Computed values

formula  space group  system  method  remark  result
Mo₂Pd₃  -  slab cut parallel to the (001) plane, about 10 Å thick ({100} on the underlying cubic axes)  vdW-DF3-opt1  -  D(E) averaged from about 0.2 eV below to about 0.2 eV above EF 0.862 states/eV per atom
Sr2AlBiO6  I4/m  -  r²SCAN+rVV10  -  volume 12.4 Å3/atom
Ru2Rh  P-3m1  (10-10) surface, 9.3 Å film  CHGNet 0.3.0 (machine-learned potential)  -  surface energy 1.73 J/m²
Ba₅Ca(110)  P4/mmm  10.3 Å film  r2SCAN meta-GGA  -  surface energy 0.35 J/m²
Sc₂AlN₃  P2₁/m  -  r2SCAN meta-GGA  -  separation of the closest pair of atoms 2.089 Å
RhNi₂Al₃(110)  P4/mmm  12.3 Å film  HSE06 hybrid DFT  -  calculated energy band gap 0.00 eV
CuAsO₄(110)  I4₁md  4.5 Å film  optB88-vdW  -  surface energy 0.63 J/m²
YNi₃Ga₂  P6/mmm  Sc replacing Y (6-fold site), 1 in 6  HSE06 hybrid DFT  -  D(E) averaged from about 0.4 eV below to about 0.4 eV above EF 0.402 states/eV per atom
PdTeO3  P21/m  H substituting for O (3-fold site), 1 in 18  r2SCAN meta-GGA  -  total spin moment ms of the cell 1 Bohr magnetons; max. atomic spin moment ms 0.293 Bohr magnetons
LaCo2  P6/mmm  (11-20) surface, 7.8 Å film  HSE06 hybrid DFT  doubtful: the cells may be in different spin or electronic states, so their differences needn't come from the stated change  magnetic moment per atom 0.91 μB/atom
NaAcTe₂(11-20)  R-3m  9.4 Å film  HSE06 hybrid DFT  -  electron affinity (EA) 2.51 eV
MgNiO₃  R-3  neutral Ni vacancy, 40-atom cell  r2SCAN meta-GGA  -  mean radial displacement of the defect's first coordination shell (positive outward) 0.165 Å; maximum host-atom displacement 0.221 Å
Cd4Se3Te  Pc  Bi substituting for Te, 1 in 4  r2SCAN meta-GGA  -  a 8.525 Å; cell parameter along the b axis 7.696 Å; lattice parameter c 8.329 Å; mean distance between the dopant and its 4 nearest neighbours 2.855 Å; change in average atomic volume 0.462 %
Ba₂Cu₃VS₆  C2/c  Cl replacing S (4-fold site), 1 in 12  mTASK  -  total spin moment ms of the cell 1 Bohr magnetons; max. atomic spin moment ms 1.543 Bohr magnetons
YNb₂B₆  P6/mmm  -  DFT (PBEsol)  -  bulk elastic modulus 255 GPa
RbTlS  P3m1  (11-20) surface, 6.4 Å film  HSE06 hybrid DFT  -  electron affinity (EA) 2.05 eV